PBEsol + Boltzmann transport predicts that Si-terminated C54 TiSi2(010) with one adsorbed Cl atom per cell (cut with its top layer 0.72 Å above the next (Ti) layer, 163 Å² surface cell, with a the shortest axis and c the longest) (remark: the same calculation in r2SCAN missed its lab check on pure metals; the bare face reconstructs in this cell) has a diffuse scattering fraction 1 - p (0 for specular scattering) of 0.499, a resistivity increase due to surface scattering times film thickness, per surface, for thick films, averaged over the direction of current flow of 9.67 μΩ cm nm, an excess resistivity × film thickness per surface, thick-film limit, for current flow along [100] of 6.74 μΩ cm nm, an excess resistivity × film thickness per surface, thick-film limit, for current flow along [001] of 12.73 μΩ cm nm, a per-defect diffuse scattering cross section of 12.5 Å² and a defect-induced increase in the resistivity-thickness product, scaled to a defect density of 1 nm⁻² of 2.43 μΩ cm nm.
binary-encounter-Bethe (BEB) theory on Hartree-Fock orbitals with an ωB97M-V threshold gives gaseous SiClBr (name: bromochlorosilylene) (remark: not checked against measurements) a total cross section for ionization by electron impact at 70 eV of 10.2 Å², a total cross section for ionization by electron impact at 100 eV of 9.55 Å², a total cross section for ionization by electron impact at 200 eV of 7.13 Å², a total cross section for ionization by electron impact at 500 eV of 3.98 Å² and a total cross section for ionization by electron impact at 1000 eV of 2.36 Å².